First-principles data

At the r2SCAN meta-GGA level, Ta4Ge in P2, monoclinic shows an average volume per atom of 17.7 Å3/atom.
According to r2SCAN meta-GGA, MgWN2 in P21/m has an average volume per atom of 10.0 Å3/atom.
At the r2SCAN meta-GGA level, Ni9N in P-31m shows an average volume per atom of 10.2 Å3/atom.
According to r2SCAN meta-GGA, Y2NbO5 in P-1, triclinic has an average volume per atom of 13.4 Å3/atom.